First-principles data

According to TM, ordered TiTe₁.₂₅S₀.₇₅ (Cm) has an electronic DOS in a window of about ±0.4 eV centered on the Fermi energy of 0.424 states/eV per atom.

At the MACE-MPA-0 (machine-learned potential) level, TiIr₃SiGe (P6̄m2) shows a volume per atom of 14.3 Å3/atom.

At the r²SCAN-L level, Mg₄IrCu₃ (P4/mmm) shows a computed energy band gap of 0.00 eV.

According to LDA, KTaSe₂ (P6₃/mmc) has an electron effective mass of 0.67 m_e.

At the PBEsol level, NbRh₂Co (P4/mmm) shows a Debye temperature Θ_D from the average sound velocity of 520.1 K.

According to MACE-MPA-0+D3(BJ) (machine-learned potential), NbSBr₂ (C2) has a B_0 of 26 GPa.

According to HSE06, Ta₂MoO₈ (Cmm2) has a computed energy band gap of 2.47 eV.

At the SCAN0 level, ordered Al₀.₅Ga₀.₅N (P3m1) (uniaxial strain ∥ [112̄0]: +2.4%) shows a computed energy band gap of 4.61 eV.

According to HSE06, RbKLiAs (P21/m) has a volume per atom of 32.2 Å3/atom.

According to LDA, Mo₂RhCo (P4/mmm) (remark: doubtful: the average over energy may be far from the value at the Fermi level itself, and can even change the other way) has an electronic DOS in a window of about ±0.2 eV centered on the Fermi energy of 0.662 states/eV per atom.

At the r²SCAN level, BiNbO4 (P-1) (-1% biaxial strain in the (010) plane) (remark: doubtful) shows a harmonic average of the effective mass of holes over crystal directions of 1.274 m_e.

At the rev-vdW-DF2 level, Ti₃PtS₈ (P3̄m1) shows a formation energy per atom of -1.21 eV/atom.

At the r²SCAN level, Cr₂MnFeO₆ (C2/c) shows a maximum local spin moment of 4.040 μB.

According to HSE06+BSE, CF₅NS₂ (P1̄) (-1% (100) biaxial strain) has an electron–hole binding energy of the lowest direct excitonic state of 3.589 eV.

At the AK13 level, CsKInBi (R3m) (under 0.5 GPa) shows an electron effective mass of 0.63 m_e.

According to LDA, ordered InTe₀.₅Se₀.₅ (P6₃mc) has a formation energy per atom of -0.37 eV/atom.